Calculated properties

Task: estimate the r²SCAN+U result for CdNi$_4$O$_5$ (P4/nmm).
Answer: bulk modulus 177 GPa

Task: estimate the HSE06 result for post-aragonite strontium carbonate.
Answer: calculated direct gap E$_g$^dir 6.76 eV